First-principles data

At the ωB97X-D3(BJ) level, the transition state of the gas-phase silylation RuCl4 + SiH2Cl2 → Ru(SiHCl2)Cl3 + HCl (singlet path) shows a Cl–Si Mayer BO (additional inter-reactant bond) of 0.14 and a Hirshfeld partial charge summed over the first reactant's atoms of -0.26 e.